Calculated properties

1T-silicon ditelluride (P3̄m1, trigonal), Re incorporated on the Si sublattice, 1-in-9 replacement / LDA (remark: doubtful: it includes the strain energy of another functional's geometry) / substitutional energy 0.64 eV
AgCu (R-3m), (11-20) surface, 6.9 Å film / PET-MAD-S 1.6 (machine-learned potential) / surface energy σ 1.26 J/m^2
Nb4C5 (I4/m) / r²SCAN / E_f -0.18 eV atom⁻¹
Nb₄AlB (P4/mcc, tetragonal), (101) facet, d_slab = 5.8 Å / r²SCAN / workfunction 3.77 eV
RhNi₃Si₂ (Pmc2₁, orthorhombic), (010) facet, d_slab = 13.8 Å / HSE (remark: doubtful: it includes the strain energy of another functional's geometry) / surface energy σ 2.29 J/m^2
Cu₂BiO₄ (C2/c, monoclinic), Si incorporated on the Bi sublattice, 1-in-4 replacement / GGA-PBEsol (remark: doubtful: it relaxed to a cell whose proportions differ from the given one's by over 8%) / mean density of states in a window of roughly ±0.4 eV centred on EF 0.412 states/eV per atom / spin polarization near EF 2.37 % / net μ_spin per cell 2.837 μB / maximum site-projected spin moment 0.372 μB
Pd₅AgZn₄ (P4/mmm, tetragonal) / MACE-MPA-0 (machine-learned potential) / G_VRH 36.49 GPa / VRH-averaged elastic modulus E 99.75 GPa / single-crystal elastic constant C11 170.3 GPa / single-crystal elastic constant C12 88.13 GPa / single-crystal elastic constant C13 119.8 GPa / single-crystal elastic constant C33 130.6 GPa
ZrTiSi₂O₈ (Cm, monoclinic), Nb incorporated on the Ti sublattice, 1-in-4 replacement / GGA-PBEsol / calculated largest energy gap near the Fermi level 3.134 eV / calculated energy gap between occupied and unoccupied states 0.000 eV
scandium oxide fluoride (ScOF) (P4₁2₁2, tetragonal), Cl incorporated on the O sublattice, 25% Cl doping / r²SCAN / a-axis length 5.187 Å / unit-cell edge length c 6.483 Å / average of the 3 shortest interatomic distances from the doping site 2.548 Å / ΔV/V (per-atom volumes) 14.14 %
MgAg₅Zn (P4/mmm, tetragonal), neutral Zn-on-Ag antisite (11-fold site), 28 atoms per supercell, pure elements as reference / GGA-PBEsol / formation energy 0.11 eV
AgSCO₃F₃ (R3̄, rhombohedral), ultrathin sheet, 2 ML / TASK / E_vac − E_CBM 2.72 eV
Zr₈N₇ (C2/m, monoclinic), neutral interstitial N, supercell size: 30 atoms / GGA-PBEsol / mean density of states in a window of roughly ±0.4 eV centred on EF 0.334 states/eV per atom